Calculated properties

Calculations on SnTiBa$_2$O$_6$ (space group Fm$\bar{3}$m, No. 225) with HSE06 (remark: doubtful: the cell and its end members may not have kept one structure) yield an E$_{mix}$ (ref. BaSnO$_3$ and BaTiO$_3$, both Pm$\bar{3}$m) of -7.409 meV atom⁻¹.

With r²SCAN, we obtain for Y2PtAu (space group Fm-3m) an E$_f$ of -1.1 eV atom⁻¹.